Simulation summary

We ran DFT-r2SCAN on Sc2Ag8Zn in C2/m and found that its absolute value of eQV_zz/h at the zinc nucleus is 7.62 MHz and its frequency of the uppermost Zn NQR line is 2.21 MHz. We ran DFT-r2SCAN on Hf4AlGe in I422 and found that its absolute value of eQV_zz/h at the aluminum nucleus is 11.7 MHz, its frequency of the uppermost Al NQR line is 3.52 MHz, its zz component of the Ge electric-field-gradient tensor in its principal axis system is 4.78 ×10²¹ V/m², its germanium electric field gradient (EFG) asymmetry parameter is 0.00, its absolute value of eQV_zz/h at the germanium nucleus is 22.7 MHz and its frequency of the uppermost Ge NQR line is 3.78 MHz. We ran DFT-r2SCAN on LaTiTaO6 in C2 and found that its absolute value of eQV_zz/h at the tantalum nucleus is 872 MHz and its frequency of the uppermost Ta NQR line is 173 MHz. When Li2Ba2UO6 in R-3m is calculated with DFT-r2SCAN, the absolute value of eQV_zz/h at the oxygen nucleus is 0.559 MHz and the frequency of the uppermost O NQR line is 0.161 MHz. When K2HfTiO5 in Cmc21 is calculated with DFT-r2SCAN, the absolute value of eQV_zz/h at the titanium nucleus is 17.2 MHz and the frequency of the uppermost Ti NQR line is 3.50 MHz. When Zr3AlN in Cmcm is calculated with DFT-r2SCAN, the absolute value of eQV_zz/h at the nitrogen nucleus is 0.236 MHz and the frequency of the uppermost N NQR line is 0.182 MHz. We ran r²SCAN+rVV10 on Ba6Te3SI2 in C2/m and found that its absolute value of eQV_zz/h at the iodine nucleus is 77.5 MHz and its frequency of the uppermost I NQR line is 23.3 MHz. We ran DFT-r2SCAN on GdGaF6 in R-3 and found that its absolute value of eQV_zz/h at the gallium nucleus is 1.32 MHz, its frequency of the uppermost Ga NQR line is 0.658 MHz, its zz component of the F electric-field-gradient tensor in its principal axis system is 9.54 ×10²¹ V/m² and its fluorine electric field gradient (EFG) asymmetry parameter is 0.11.